Calculated properties

Q: What does r2SCAN give for an In atom (bonded to 5 O; to 6 O without the defect; 3.53 Å from the defect) at interstitial H (charge -1; as H on metal; nearest metals In at 1.7 Å, Ga at 2.7 Å, Zn at 3.0 Å, Zn at 3.3 Å and Ga at 3.5 Å) in a-InGaZnO4 (low density, 5.24 g/cc) (remark: not checked against measurements; a learned potential made the glass; usually not the lowest form at this charge; without the cell's charged background, about 0.2 eV higher per unit of positive charge; with the core hole its sign may differ)?
A: The initial-state In 1s core-level binding energy shift relative to the In average in the defect-free film is 0.41 eV and the defect-induced initial-state shift in the In 1s binding energy of the same atom is -0.10 eV.